Calculated properties

monolayer SiGeTe2 in the SnS structure, Si and Te on top, Ge and Te at the bottom, initialized with a polar distortion and relaxed by r2SCAN (remark: not checked against measurements; the polarization's branch is taken from another method; another form is lower than the polar one) -> 2D electric polarization in the plane of the sheet 444 pC/m, Z_eff per metal atom over its polar displacement 6.3 e
CH3NCCH adsorbed on θ-CuAl2(101) (Al/Cu-terminated) by rev-vdW-DF2 (remark: this method missed its lab check) -> formation energy (gas-phase references: CH4, NH3, H2) 3.74 eV
HfN in Fm-3m, cubic, free-standing (100) slab, 2.93 nm thick,, 13-layer slab by r2SCAN -> electronic density of states at the Fermi energy, N(E_F) 0.289 states/(eV atom)
beta-Ga2O3, indium–lithium complex (In_Ga–Li_Ga), charge -1, spin 1/2, on the Ga site with 4 O at a mean 1.84 Å and the Ga site with 6 O at a mean 2.00 Å, about C1 symmetry, nucleus: In with 6 O at 2.06 to 2.21 Å, part of the defect, 2.17 Å from the atom with the most spin by DD-PBE0 on HSE06 geometries -> e²Qq/h of ¹¹⁵In 167 MHz, Voronoi spin population of the atom -0.004 electrons
amorphous ternary oxide containing gallium and zinc in a mole ratio of 5 to 1, Ga atom (neighbours O at 1.81, 1.83, 1.90 and 1.93 Å; nearest metal Ga at 2.74 Å; 2.48 Å from the defect) at interstitial H (charge +1; as a hydroxyl; nearest metals Ga at 2.5 Å, Ga at 2.5 Å, Ga at 2.8 Å, Zn at 3.1 Å and Zn at 3.3 Å) by HSE06 ΔSCF on r2SCAN geometries (remark: not checked against measurements; a learned potential made the glass; without the cell's charged background, about 0.2 eV higher per unit of positive charge) -> core-electron binding energy shift ΔCEBE of Ga 2p from the Ga mean in the defect-free film 0.67 eV
Ge(OH)3-OGe(OH)3 + H2C2O4 Ge-O bond-cleavage step in water, on a cluster model of GeO2, microsolvated by 3 extra waters, 1 mol/L etchant, associative route by ωB97M-V/SMD//B3LYP-D4 (remark: this method missed its lab check; the change with temperature is unreliable) -> ΔG‡(80 °C, largest rise from reactants or any earlier minimum) 67.8 kJ/mol, log10 of the Eyring rate constant per bond (s⁻¹) at 80 °C and 1 M etchant 2.8
cleavage of the Si–O bond by NH3 in water for the Si(OSiH3)3-OH cluster model of SiO2, microsolvated by 3 extra waters, 1 mol/L etchant, associative route by ωB97M-V/C-PCM//B3LYP-D4 (remark: this method missed its lab check; a structure keeps a stray imaginary mode) -> Gibbs free energy change for forming the third intermediate (adduct) from the isolated reactants at 25 °C 101.9 kJ/mol
hydroxylated monoclinic HfO2(001) surface (7.6 bridging OH/nm²), surface Hf atom (bonded to 6 O, and to O of the adsorbate; 1.0 Å below the adsorbate-free surface's top heavy atom) beside the adsorbed product of the step O-Hf(C5H5)(NMe2)2* + H2O → O-Hf(C5H5)(NMe2)(OH)* + HNMe2 (earlier: HfCp(NMe2)3 binds at O-H and loses NMe2 as HNMe2), areal coverage of 0.95 per square nanometer by r2SCAN ΔSCF on r2SCAN+rVV10 geometries (remark: its lab check passed, but had no case like this; the product may have lower forms; less sure for a transition metal in a compound) -> Hf 4f7/2 chemical shift referenced to the substrate's own Hf 4f7/2 line 0.04 eV, initial-state Hf 4f7/2 chemical shift referenced to the substrate signal -0.10 eV, screening component of the substrate-referenced hafnium 4f7/2 binding-energy shift 0.14 eV